Benchmark for PbGeS3 (P21/c)

Band gap: measured: 2.4 eV (monoclinic) | calculated: HSE06 2.70 eV; HSE06@PBE 2.50 eV; PBE 1.82 eV; r2SCAN 2.35 eV; LDA 1.58 eV; DD-RSH-CAM with spin-orbit coupling 2.90 eV; rev-vdW-DF2 1.61 eV; r²SCAN+rVV10 2.14 eV
Density: measured: 5.05 g/cm³ (monoclinic) | calculated: r²SCAN+rVV10 5.02 g/cm³; rev-vdW-DF2 4.996 g/cm³; PBE 4.2 g/cm³; r2SCAN 4.59 g/cm³